First-principles data

crystal, space group, system, functional, density of states within about 0.4 eV of the Fermi level [states/eV per atom]
orthorhombic B20 Na3, Cmmm, -, DFT (LDA), 0.092
SrMgPdZn, R3m, "Ca substituting for Sr, 1 in 13", DFT-PBEsol, 0.489